Computed values

Compound  Theory  Remark  Formation energy per atom [eV per atom]
inverse perovskite PbBa$_3$O  MS2  doubtful: it includes the strain energy of another functional's geometry  -1.42